## Pt2La3Ca [Pmc21, no. 26]
PBEsol results
lattice constant a: 4.918 Å
lattice constant b: 9.019 Å
lattice constant c: 7.392 Å
density: 8.579 g/cm³
mean distance to the nearest neighbour: 2.930 Å
shortest distance between two atoms: 2.898 Å

## 4H(b)-TaSe2, chlorine-for-selenium substitution (site 1 of 2), 1 in every 24 substituted
PET-OMAD-S (machine-learned potential) results
remark: doubtful: it includes the strain energy of another functional's geometry
substitution energy: -0.77 eV